Simulation summary

Calculations on F on O's site next to a vacancy of Mg in MgO (Fm-3m) (in its lowest form at each charge) with HSE06 hybrid DFT (remark: not checked against measurements) yield a relaxation volume (charge +1, Fermi level at the valence band top) of 2.7 Å³ and a relaxation volume (charge +1, Fermi level at the conduction band bottom) of 13.0 Å³.
Calculations on substitutional Te paired with substitutional B (Te_Si–B_Si) in silicon-I (energetically preferred configuration in each charge state) with DD-r²SCAN yield a relaxation volume (charge 0) of -4.5 Å³, a slope of the formation energy with tensile biaxial strain in the (001) plane (charge 0) of 35 meV/%, a slope of the formation energy with tensile strain under uniaxial stress along [110] (charge 0, minimum over orientations) of 10 meV/% and a slope of the formation energy with tensile strain under uniaxial stress along [110] (charge 0, maximum over orientations) of 24 meV/%.
Calculations on the H interstitial paired with a substitutional Al impurity at the Ga site (H_i–Al_Ga) in wurtzite gallium nitride (P63mc, No. 186) (energetically preferred configuration in each charge state) with r2SCAN meta-GGA (remark: not checked against measurements) yield a relaxation volume (charge -1, Fermi level at the valence band top) of 1.6 Å³, a relaxation volume (charge -1, Fermi level at the conduction band bottom) of -4.1 Å³, a slope of the formation energy with tensile biaxial strain in the (001) plane (charge -1, Fermi level at the valence band top) of 35 meV/%, a slope of the formation energy with tensile strain under uniaxial stress along [100] (charge -1, Fermi level at the valence band top, minimum over orientations) of 4 meV/% and a slope of the formation energy with tensile strain under uniaxial stress along [100] (charge -1, Fermi level at the valence band top, maximum over orientations) of 15 meV/%.
Calculations on a vacancy paired with substitutional Al (V_C–Al_C) in C (carbon) (Fd-3m, No. 227) (energetically preferred configuration in each charge state) with DD-r²SCAN yield a relaxation volume (charge 0) of 4.9 Å³, a slope of the formation energy with tensile biaxial strain in the (001) plane (charge 0, minimum over orientations) of -316 meV/%, a slope of the formation energy with tensile biaxial strain in the (001) plane (charge 0, maximum over orientations) of -226 meV/%, a slope of the formation energy with tensile strain under uniaxial stress along [110] (charge 0, minimum over orientations) of -272 meV/% and a slope of the formation energy with tensile strain under uniaxial stress along [110] (charge 0, maximum over orientations) of -22 meV/%.